Computed values

crystal & space group & case & method & remark & result \\
\hline
TaWMo2Co12 & P-6m2 & - & PET-OMat-S (machine-learned potential) & - & formation energy per atom -0.12 eV/atom \\
Co2 Cu5 Ni5 & C2/m & - & r²SCAN+rVV10 & doubtful: it includes the strain energy of another functional's geometry & formation energy per atom 0.08 eV/atom \\
CdPbPSb & I212121 & - & r2SCAN & - & average volume per atom 31.5 Å³/atom \\
Ag1 C2 Rb1 & P42/mmc & - & HSE06 & - & average volume per atom 28.4 Å³/atom \\
C18H14O2Se2 & P-1 & -1.5% biaxial strain in the (010) plane & DD-r²SCANH & doubtful: the k-mesh, or the interpolation on it, may be too coarse & computed electronic band gap 1.14 eV \\
Cd1 La1 P1 S1 & R-3m & - & SevenNet-0 (machine-learned potential) & - & formation energy per atom -1.23 eV/atom \\
alpha-SeO2 & - & at 4.5 GPa & r²SCAN+D4 & - & computed electronic band gap 4.03 eV \\
Mn2 V6 Zr1 & C2/m & - & PBEsol & - & electronic density of states near the Fermi level (within about 0.2 eV) 1.109 states/eV per atom; Hill-averaged shear modulus GH 43.25 GPa; isotropic Young's modulus in the Voigt–Reuss–Hill (VRH) scheme 120.8 GPa; Hill-averaged Poisson ratio 0.397; longitudinal acoustic velocity (polycrystalline average) 5.965 km s⁻¹; speed of sound (shear waves, polycrystal) 2.467 km s⁻¹ \\
LaRh2Ga2 & P4/nmm & - & LDA & - & electronic density of states near the Fermi level (within about 0.2 eV) 0.526 states/eV per atom \\
S2 Se6 Sn3 V1 & P3m1 & - & rev-vdW-DF2 & - & electronic density of states near the Fermi level (within about 0.4 eV) 0.343 states/eV per atom; spin polarization P close to the Fermi level 62.03 %; largest atomic spin magnetic moment 1.424 μB \\
Co3Ga & Immm & - & PBEsol & - & average volume per atom 11.2 Å³/atom \\
Co1 Cu7 & P2/m & - & BEEF-vdW & - & net spin moment 0.16 μB per atom \\